At the HISS+SOC level, the (0 1 0) facet of Y₂IrNi (space group P2₁/m) (8.1 Å film) shows a work function of 3.32 eV.
According to DFT-PBEsol, the (10-11) surface of HfMn6Sn6 (space group P6/mmm) (8.2 Å film) has a work function of 4.40 eV.
At the r2SCAN-L level, the (110) surface of CaSc4Ga5 (space group P4/mmm) (9.5 Å film) shows a work function of 3.59 eV.
According to r2SCAN+SOC, the (1 1 0) facet of Sr₄Cu₂Al₃ (space group C2/m) (11.7 Å film) has a work function of 2.44 eV.
At the BLYP level, the (0 0 1) facet of NbGa (space group I4₁/amd) (19.7 Å film) shows a work function of 3.67 eV.
According to DFT-PBEsol, the (1 1 0) facet of VNiGe (space group Pnma) (9.3 Å film) has a work function of 4.41 eV.
At the BLYP level, the (0 1 0) facet of RhNiCu₂ (space group C2/m) (3.8 Å film) shows a work function of 3.99 eV.
At the optB88-vdW level, a film, in (110) orientation, of TaNiAl₂ (about 8 Å thick (on the ordered crystal's own axes)) shows a work function of 4.65 eV.
According to r2SCAN+SOC, the (1 0 1) facet of Sc₂Sb (space group P4/nmm) (11.0 Å film) has a work function of 2.77 eV.
According to DFT-PBEsol, the (11-20) surface of Hf4AuZnC2 (space group P-6m2) (6.5 Å film) has a work function of 3.22 eV.
At the GAM level, the (101̄0) facet of SrPdIn (space group P6̄2m) (13.0 Å film) shows a work function of 2.67 eV.
At the DFT-PBEsol level, a film, in (100) orientation, of Zn₂InAl₂ (about 10 Å thick (on the ordered crystal's own axes), with Tl for the outermost In) shows a work function of 4.32 eV.
According to vdW-DF2, the (1 1 0) facet of VMnFeAl (space group F4̄3m) (6.0 Å film) (remark: doubtful) has a work function of 4.54 eV.
According to r2SCAN+rVV10+SOC, the (112̄0) facet of Hf₂ZrNbN₃ (space group R3m) (7.9 Å film) has a work function of 3.48 eV.
At the r2SCAN+D3(BJ)-ATM level, the (1 1 0) facet of Mg₂NbPd₃ (space group P4/mmm) (8.2 Å film) shows a work function of 4.18 eV.
According to DFT (r2SCAN), the (1 0 0) facet of UBiTe (space group P4/nmm) (4.3 Å film) has a work function of 4.29 eV.
At the DFT-PBEsol level, the (1 1 0) facet of ScHfCuGa (space group F4̄3m) (4.6 Å film) shows a work function of 3.61 eV.
At the HSEsol level, a film, in (100) orientation, of Au₂Ag₃ (about 10 Å thick, with Cd for the outermost Ag) shows a work function of 4.55 eV.
At the rev-vdW-DF2 level, a sheet of Zr4Se3Te5 (space group Pm) (2 layers) shows a work function of 5.10 eV.
According to DFT-PBEsol, the (10-10) surface of Ca2Mg3Ir (space group P63/mmc) (15.3 Å film) has a work function of 2.97 eV.
According to HSEsol, the (100) surface of EuRh2Ge2 (space group I4/mmm) (4.1 Å film) has a work function of 4.26 eV.
According to rev-vdW-DF2, the (1 1 0) facet of HfNb₂CN₂ (space group I4mm) (6.7 Å film) has a work function of 3.35 eV.
At the DFT (r2SCAN) level, the (0 0 1) facet of Ir₂Ni (space group Pnma) (7.9 Å film) shows a work function of 5.10 eV.
At the DFT (r2SCAN) level, a (100) film of YNi2Sb2 (about 9 Å thick (on the ordered crystal's own axes), with Cu for the outermost Ni) shows a work function of 4.29 eV.